First-principles data

* AuSeTl in Cmcm: DFT (r2SCAN) ρ 8.97 g/cm^3, decomposition energy ΔE$_d$ (compound minus competing phases) 32 meV/atom, cohesive energy of the solid 2.98 eV/atom
* O$_2$Te in P2$_1$2$_1$2$_1$: r²SCAN+rVV10 ρ 5.84 g/cm^3, decomposition energy ΔE$_d$ (compound minus competing phases) -60 meV/atom, cohesive energy of the solid 3.85 eV/atom; vs measured: O2Te (P41212): cohesive energy = 3.57 eV per atom (heats of formation); O2Te (paratellurite, P41212): density = 5.99 g/cm³ (298 K)
* AgFO$_2$Ti in I4/mcm: DFT (r2SCAN) ρ 5.98 g/cm^3, decomposition energy ΔE$_d$ (compound minus competing phases) 99 meV/atom, cohesive energy of the solid 5.20 eV/atom
* CeLaN$_5$PSc in Fmmm: DFT (r2SCAN) ρ 6.34 g/cm^3, cohesive energy of the solid 5.91 eV/atom
* C$_2$Hf$_3$Zn in P6$_3$/mmc: DFT (r2SCAN) ρ 11.47 g/cm^3, decomposition energy ΔE$_d$ (compound minus competing phases) 52 meV/atom, cohesive energy of the solid 6.76 eV/atom, DOS at the Fermi level 0.27 per eV per atom
* F$_{48}$GeS$_7$Sn$_{32}$ in R3: optB86b-vdW ρ 4.97 g/cm^3, decomposition energy ΔE$_d$ (compound minus competing phases) 71 meV/atom
* Ba$_3$O$_{14}$ in C2/m: r²SCAN+rVV10 ρ 3.72 g/cm^3, decomposition energy ΔE$_d$ (compound minus competing phases) 35 meV/atom, cohesive energy of the solid 3.88 eV/atom
* B$_{10}$In$_2$SbSc$_7$ in P3m1: DFT (r2SCAN) ρ 4.82 g/cm^3, decomposition energy ΔE$_d$ (compound minus competing phases) 106 meV/atom, cohesive energy of the solid 5.63 eV/atom, DOS at the Fermi level 0.43 per eV per atom
* HfZrNi6 in Fm-3m: DFT-PBEsol ρ 10.28 g/cm^3, decomposition energy ΔE$_d$ (compound minus competing phases) 39 meV/atom, DOS at the Fermi level 0.34 per eV per atom
* Bi$_2$Os$_2$Ti$_3$ in I4/mmm: DFT (r2SCAN) ρ 11.15 g/cm^3, decomposition energy ΔE$_d$ (compound minus competing phases) 89 meV/atom, cohesive energy of the solid 5.42 eV/atom, DOS at the Fermi level 0.18 per eV per atom
* Ni3Ge3V2O12 in I212121: r²SCAN+U ρ 5.47 g/cm^3, decomposition energy ΔE$_d$ (compound minus competing phases) 22 meV/atom
* Ni$_4$PtTaTe$_2$ in I4/mmm: DFT (r2SCAN) ρ 10.11 g/cm^3, cohesive energy of the solid 4.96 eV/atom, DOS at the Fermi level 0.442 per eV per atom
* AgNTa$_2$Zr in P4/nmm, spin-unpolarized: DFT (r2SCAN) ρ 12.15 g/cm^3, cohesive energy of the solid 6.47 eV/atom, DOS at the Fermi level 0.607 per eV per atom
* As$_{26}$Ga$_{26}$GePb in R3m: r²SCANh ρ 5.43 g/cm^3, decomposition energy ΔE$_d$ (compound minus competing phases) 23 meV/atom
* W5NiSi10P20 in Cmc21: r²SCAN+rVV10 ρ 4.80 g/cm^3, decomposition energy ΔE$_d$ (compound minus competing phases) 32 meV/atom, cohesive energy of the solid 4.89 eV/atom
* Al$_2$PoTi$_4$ in P4/nmm: DFT (r2SCAN) ρ 5.87 g/cm^3, decomposition energy ΔE$_d$ (compound minus competing phases) 101 meV/atom, cohesive energy of the solid 4.35 eV/atom, DOS at the Fermi level 0.56 per eV per atom